Computed values

| formula | system | method | remark | result |
|---|---|---|---|---|
| grain-boundary Fe in bcc Mo, S3 (112)[1-10] symmetric tilt boundary | solute at the most compressed Mo site of the GB, 1 atom per 0.73 nm² | r2SCAN | this method missed its lab check | segregation energy relative to a substitutional site in bulk Mo (negative = favorable segregation) 0.07 eV |
| Mn at the Mo(110)/TiN(111) coincidence interface with N-terminated TiN | area per solute 0.98 nm², supercell with 14:13 surface cells, rotation angle 0.8°, in-plane strains in TiN of 0.2% and -2.7% | PBEsol | not checked against measurements; an idealized interface, with no sites tried inside the TiN | lowest segregation energy, referenced to a substitutional site in bulk Mo (negative values favour segregation) -0.05 eV |